Calculated properties

NaCl-type magnesium polonide by r2SCAN => magnetic moment 0.00 μ_B/atom
LaN₃SrTi in C2/c, monoclinic by r2SCAN => magnetic moment 0.00 μ_B/atom
ZnAlAsSe in Pmm2 by r2SCAN => magnetic moment 0.00 μ_B/atom
K₈Mo₇O₂₄Ta in P4/mmm, tetragonal by r2SCAN (remark: the magnetic order is undecided) => magnetic moment 0.01 μ_B/atom
NiO₄Ta in I4₁md, tetragonal by r²SCAN+U => magnetic moment 0.17 μ_B/atom
AlNb₆Sb in Pm3̄, cubic by PBEsol => magnetic moment 0.00 μ_B/atom
Al₃Se₄ in R3̄m, rhombohedral by r²SCAN+rVV10 => magnetic moment 0.00 μ_B/atom
CoHfSn in P6̄2m, hexagonal by r2SCAN => magnetic moment 0.00 μ_B/atom
Au₄Sb₃ in R3̄m, rhombohedral by rev-vdW-DF2 => magnetic moment 0.00 μ_B/atom
AlNScSi₂Zr₄ in C2/m, monoclinic by PBEsol => magnetic moment 0.00 μ_B/atom
Ca₂Ge₂N₆Sr₃ in C2/m, monoclinic by r2SCAN => magnetic moment 0.00 μ_B/atom
NiTc₃ in I4/mmm, tetragonal by r2SCAN => magnetic moment 0.00 μ_B/atom
IrLaTe in Pnma, orthorhombic by r2SCAN => magnetic moment 0.00 μ_B/atom
AgK₃O in Pm3̄m, cubic by r2SCAN => magnetic moment 0.00 μ_B/atom
As₄Bi₄O₁₁S in P1̄, triclinic by r²SCAN+D4 => magnetic moment 0.00 μ_B/atom
Ba₇O₆ in I4/mmm, tetragonal by optB86b-vdW => magnetic moment 0.00 μ_B/atom
CdAl22SiSb24 in P-42m by r²SCAN+rVV10 => magnetic moment 0.00 μ_B/atom
As₂CaGaSi₅Zn in P3̄m1, trigonal by r2SCAN => magnetic moment 0.00 μ_B/atom
Bi₂Hf₄Ir₃Pt₂ScSn₂Te in Imm2, orthorhombic by r2SCAN => magnetic moment 0.00 μ_B/atom
BaCl₆Cs₂Ge in P2₁/c, monoclinic by r²SCAN+rVV10 => magnetic moment 0.00 μ_B/atom
Be₂Ni₂Si₄Y₃ in Immm, orthorhombic by r2SCAN => magnetic moment 0.00 μ_B/atom
AsCF₇O in P1̄, triclinic by rev-vdW-DF2 => magnetic moment 0.00 μ_B/atom
nickel digermanide in Pnnm, orthorhombic by r2SCAN => magnetic moment 0.00 μ_B/atom
Nb₄O₁₀TiV₃ in C2/c, monoclinic by r²SCAN+U => magnetic moment 0.00 μ_B/atom